[r2SCAN] Al interstitial in a-Ge2As3Se5, charge state +3, averaged over the lowest-energy site in each cell (remark: this method missed its lab check; a learned potential made the glass; the guest binds to a flaw of the glass in some cells): distance from Al to its nearest atom = 2.40 Å